DFT results

Within r2SCAN meta-GGA, orthorhombic Ni2Zr3Si3 [Cmcm] is found to have a zz component of the Ni electric-field-gradient tensor in its principal axis system of 1.58 ×10²¹ V/m², a quadrupole asymmetry parameter for nickel of 0.09, a Ni NQCC (absolute value) of 6.19 MHz and a frequency of the uppermost Ni NQR line of 3.10 MHz.
Within r2SCAN meta-GGA, tetragonal In8IrLa2 [P4/mmm] is found to have an occupation n_5d per La atom of 2.5, a normalized first moment of the occupied La 5d projected density of states about EF of -2.25 eV, an occupation n_4f per La atom of 0.1, a normalized first moment of the occupied La 4f projected density of states about EF of -1.21 eV, an occupation n_5d per Ir atom of 8.1 and a normalized first moment of the occupied Ir 5d projected density of states about EF of -2.55 eV.
rhombohedral GaCuNi2Sc4 [R-3m] was studied in r2SCAN meta-GGA, where its color coordinate L* equals 67, its colour parameter a* equals -1, its CIELAB b* (+ yellow, − blue) equals -10 and its colour coordinate C* (CIELAB) equals 10.
Within r2SCAN meta-GGA, monoclinic Pt6CoFe3 [P21/m] is found to have a free-carrier plasma frequency of 3.97 eV, an rms Fermi velocity ⟨v_F²⟩^(1/2) of 4.18 ×10⁵ m/s, a ρ0 × λ of 18.9 ×10⁻¹⁶ Ω m², a minimum plasma energy ħω_p of 3.52 eV, a Drude plasma energy (maximum over directions) of 4.46 eV and a ρλ along the most favorable axis of 14.1 ×10⁻¹⁶ Ω m².
monoclinic MgCsSbS3 [P21/m] was studied in r2SCAN+rVV10, where its hole effective mass along the b axis equals 0.87 m0, its valence-band hole effective mass at an angle of 18° to the reciprocal axis a* equals 3.6 m0 and its m* of holes at 18° from the c-axis equals 9.8 m0.
cubic BiLa7 [Fm-3m] was studied in r2SCAN meta-GGA, where its C_abs/V of a small sphere in water (400–700 nm) equals 18 μm²/μm³ and its C_abs/V of a small sphere in water (700–1350 nm) equals 3.1 μm²/μm³.
orthorhombic AuFrS [Cmcm] was studied in r2SCAN+rVV10 shifted to the HSE06 gap, where its refractive index along the a axis at 589 nm equals 2.03, its refractive index at 589 nm for light polarized along b equals 2.29 and its index of refraction for c-polarized light (589 nm) equals 2.44.
Within r2SCAN meta-GGA, hexagonal Ti5Zr [P-62m] is found to have a bulk modulus of 111 GPa.
cubic Mg3KCs4F12 [Im-3m] was studied in r2SCAN meta-GGA, where its Fermi-level density of states equals 0.89 per eV per atom.
Sr8Ni3N8 [C2/m] was studied in r2SCAN meta-GGA, where its volume per atom equals 18.6 Å^3/atom.
Within r2SCAN meta-GGA, trigonal ZrAl2Ba3O8 [P-3m1] is found to have a mean Bader basin volume V_Bader of Ba of 23.4 Å3, a mean Bader basin volume V_Bader of Al of 3.5 Å3, a mean Bader basin volume V_Bader of Zr of 9.9 Å3 and a mean Bader basin volume V_Bader of O of 15.8 Å3.
Within r2SCAN meta-GGA, monoclinic Sc5GeSe5 [C2/m] is found to have an elastic shear modulus of 50.2 GPa, a Young modulus of 122 GPa, a Poisson's coefficient ν of 0.22, a crystallographic density Dx of 4.73 g/cm3, a bulk modulus of 72.7 GPa and a universal elastic anisotropy (AU) of 0.39.
Within r2SCAN meta-GGA, hexagonal RhHfGe [P-62m] is found to have an occupation n_4p per Ge atom of 3.0 and a normalized first moment of the occupied Ge 4p projected density of states about EF of -3.93 eV.
orthorhombic VFeK2S4 [Fddd] was studied in r2SCAN+rVV10, where its effective mass of electrons along the crystallographic a axis equals 0.64 m0.
YNb2Mn9 [C2/m] was studied in r2SCAN meta-GGA, where its zz component of the Y electric-field-gradient tensor in its principal axis system equals 1.11 ×10²¹ V/m², its quadrupole asymmetry parameter for yttrium equals 0.76, its zz component of the Nb electric-field-gradient tensor in its principal axis system equals -2.09 ×10²¹ V/m², its quadrupole asymmetry parameter for niobium equals 0.91, its Nb NQCC (absolute value) equals 16.2 MHz and its frequency of the uppermost Nb NQR line equals 2.50 MHz.
tetragonal AlInCu2Pd2Zr2 [P-4m2] was studied in r2SCAN meta-GGA, where its C_abs/V of a small sphere in water (400–700 nm) equals 15 μm²/μm³ and its C_abs/V of a small sphere in water (700–1350 nm) equals 5.6 μm²/μm³.